| formula | space group | system | functional | remark | result |
|---|---|---|---|---|---|
| Ta2CN | P-6m2 | neutral C-on-N antisite, 32-atom cell | r²SCAN | - | D(E) averaged from about 0.4 eV below to about 0.4 eV above E_F 0.523 states/eV per atom |
| Pd3Au4Bi | I4/mmm | - | r²SCAN+SOC | - | D(E) averaged from about 0.4 eV below to about 0.4 eV above E_F 0.468 states/eV per atom |
| TiWMoAl9 | Fmm2 | substitutional Si impurity at the Al site (SiAl) (next to 8 Al, 1 Mo, 1 Ti and 2 W), 1 of 27 replaced | HSE06 | - | D(E) averaged from about 0.4 eV below to about 0.4 eV above E_F 0.277 states/eV per atom |
| Sc3FeSi3 | C2/m | substitutional Ni impurity at the Fe site (NiFe), 1 of 6 replaced | r²SCAN | - | D(E) averaged from about 0.4 eV below to about 0.4 eV above E_F 0.570 states/eV per atom |
| La2Ag4ZnAl3 | C222 | neutral native La interstitial (La_i), cell size N_atoms = 30 | HSE06 | - | D(E) averaged from about 0.4 eV below to about 0.4 eV above E_F 0.452 states/eV per atom |
| Y2NiAl8 | P4/mmm | neutral Y vacancy (VY), cell size N_atoms = 33 | LDA | - | D(E) averaged from about 0.4 eV below to about 0.4 eV above E_F 0.321 states/eV per atom |
| La2Ir3NiP4 | P-4m2 | - | r²SCAN-L | - | D(E) averaged from about 0.4 eV below to about 0.4 eV above E_F 0.559 states/eV per atom |
| Cu3In | C2/m | substitutional Ga impurity at the In site (GaIn), 1 of 8 replaced | PBEsol | - | D(E) averaged from about 0.4 eV below to about 0.4 eV above E_F 0.283 states/eV per atom |
| IrPdSi | F-43m | neutral Pd vacancy (VPd), cell size N_atoms = 48 | HSE12 | - | D(E) averaged from about 0.4 eV below to about 0.4 eV above E_F 0.293 states/eV per atom |
| TiSi4TaC6 | P3m1 | neutral C vacancy (VC) (site 6 of 6), cell size N_atoms = 48 | r²SCAN+SOC | - | D(E) averaged from about 0.4 eV below to about 0.4 eV above E_F 0.162 states/eV per atom |
| Ti3CoS6 | R-3 | neutral Ti vacancy (VTi) (site 1 of 2), cell size N_atoms = 30 | mTASK | doubtful: the cells may be in different spin or electronic states, so their differences needn't come from the stated change | D(E) averaged from about 0.4 eV below to about 0.4 eV above E_F 0.345 states/eV per atom |
| Sc3Ru2Ni | P4/mmm | - | PBEsol | - | D(E) averaged from about 0.4 eV below to about 0.4 eV above E_F 0.548 states/eV per atom |
| Hf8C2N3 | C2/m | neutral C vacancy, 26-atom cell | r²SCAN | - | D(E) averaged from about 0.4 eV below to about 0.4 eV above E_F 0.443 states/eV per atom |
| FeCoB | Ima2 | - | r²SCAN | - | D(E) averaged from about 0.4 eV below to about 0.4 eV above E_F 0.522 states/eV per atom; electron spin polarization in an energy window around E_F -53.73 %; maximum local spin moment 2.536 μB; excess enthalpy over a mechanical mixture of I4/mcm Fe2B and I4/mcm Co2B -21.65 meV per atom |
| Sc4Ru2GaSn | R-3m | neutral Sn vacancy (VSn), cell size N_atoms = 32 | r²SCAN+SOC | - | D(E) averaged from about 0.4 eV below to about 0.4 eV above E_F 0.499 states/eV per atom |
| La2Pt4AlGe3 | P-4m2 | - | PBEsol | - | D(E) averaged from about 0.4 eV below to about 0.4 eV above E_F 0.569 states/eV per atom |
| Ba5Al5P | P-6m2 | - | HISS | - | D(E) averaged from about 0.4 eV below to about 0.4 eV above E_F 0.274 states/eV per atom |
| Ti2Ru | P4/mmm | substitutional Ag impurity at the Ru site (AgRu), 1 of 8 replaced | OFR2 | - | D(E) averaged from about 0.4 eV below to about 0.4 eV above E_F 0.890 states/eV per atom |
| Zr2VGe6 | C222 | - | PBEsol | - | D(E) averaged from about 0.4 eV below to about 0.4 eV above E_F 0.414 states/eV per atom |
| TiAl2 | Cmmm | - | LDA | - | D(E) averaged from about 0.4 eV below to about 0.4 eV above E_F 0.494 states/eV per atom |
| Ta2GaC MAX phase | P63/mmc | substitutional Y impurity at the Ta site (YTa), 1 of 16 replaced | r²SCAN+SOC | - | D(E) averaged from about 0.4 eV below to about 0.4 eV above E_F 0.330 states/eV per atom |
| TaMoC2 | P-3m1 | Ge substituting for C, 1 in 18 | r²SCAN+SOC | - | D(E) averaged from about 0.4 eV below to about 0.4 eV above E_F 0.502 states/eV per atom |
| Pd6CuIn5 | C2/m | neutral Pd vacancy (VPd) (next to 2 Cu, 6 In and 6 Pd), cell size N_atoms = 24 | BEEF-vdW | - | D(E) averaged from about 0.4 eV below to about 0.4 eV above E_F 0.373 states/eV per atom |
| Zr5C4N | C2/m | neutral C vacancy (VC) (site 1 of 2), cell size N_atoms = 30 | r²SCAN+SOC | - | D(E) averaged from about 0.4 eV below to about 0.4 eV above E_F 0.221 states/eV per atom |
| CaCuIn2 | Cmcm | - | PBEsol | - | D(E) averaged from about 0.4 eV below to about 0.4 eV above E_F 0.336 states/eV per atom |
| TiZr4In | P2/m | - | TM | - | D(E) averaged from about 0.4 eV below to about 0.4 eV above E_F 1.290 states/eV per atom |
| SrMg4AgZn2 | R-3m | - | HSE06 | - | D(E) averaged from about 0.4 eV below to about 0.4 eV above E_F 0.352 states/eV per atom |
| Mg5Au3 | P63/mcm | - | HSE12 | doubtful | D(E) averaged from about 0.4 eV below to about 0.4 eV above E_F 0.275 states/eV per atom |
| La3CuN3 | P4/mmm | - | HISS | - | D(E) averaged from about 0.4 eV below to about 0.4 eV above E_F 0.182 states/eV per atom |
| RuIrCuAl | P4mm | - | HSE06 | - | D(E) averaged from about 0.4 eV below to about 0.4 eV above E_F 0.547 states/eV per atom |
| PtTa2S2Se4 | - | substitutional P impurity at the Se site (PSe) (3-fold site) in a sheet, x_P = 12.5% | r²SCAN | - | D(E) averaged from about 0.4 eV below to about 0.4 eV above E_F 0.201 states/eV per atom |
| Zr3Ta4C7 | P1 | neutral C vacancy (VC) (site 3 of 7), cell size N_atoms = 42 | r²SCAN+SOC | - | D(E) averaged from about 0.4 eV below to about 0.4 eV above E_F 0.242 states/eV per atom |